amorphous SiO2/amorphous InGaZnO4 heterostructure, O atom (bonded to 2 Ga at 1.82 to 1.88 Å and 1 Zn at 1.94 Å; 2.8 Å from the defect's centre; 5.6 Å into the amorphous InGaZnO4 from the interface) at an O vacancy with added F (charge +1; 6.4 Å into the amorphous InGaZnO4 from the interface) in a stack; HSE06 ΔSCF (remark: atoms' shifts narrowly missed their lab check; one small model of the interface); core-level O 1s binding-energy shift (relative to the mean line inside the amorphous InGaZnO4 without the defect): 1.02 eV
Ga-As bond breaking by HCl(aq) in GaAs modeled as a Ga(OH)2(H2O)-AsH2 cluster, 3 further explicit waters, etchant at 1 mol/L, its parts already together, a path on which the metal first binds the new group; ωB97M-V/C-PCM//B3LYP-D4 (remark: this method missed its lab check; the change with temperature is unreliable; the metal has fewer neighbors than in many solids, so may react far more easily than its film; the metal may hold too few waters; ωB97M-V's barriers on metals are below measured ones); log10 of the Eyring rate per bond in s⁻¹ (80 °C, 1 mol/L of preassociated etchant): -1.2
amorphous InGaZnO_x (In/Ga/Zn molar ratio 3/2/1), In atom (bonded to 5 O; 3.88 Å from the defect) at an O vacancy holding one H (charge -1; as H on metal; the missing O was bonded to 2 In and 2 Ga; nearest metals Ga at 1.6 Å, In at 2.1 Å, Ga at 2.2 Å, In at 2.8 Å and Zn at 3.4 Å); HSE06 on r2SCAN geometries (remark: such values missed their lab check, which had only other elements; a learned potential made the glass; it may ionize in a larger cell; metals trap two of the electrons, and in HSE06 such forms are almost never as stable as charge +1); quadrupole coupling C_Q of ¹¹⁵In: 166 MHz
dissociation of adsorbed CH3OH into adsorbed CH3O and H on I-precovered Mo(110) (6.2 I atoms per nm²), 1.12 nm² cell; RPBE//rev-vdW-DF2 (remark: any barrier to entering the layer is left out); energy of the transition state relative to the gas-phase reactant: 0.86 eV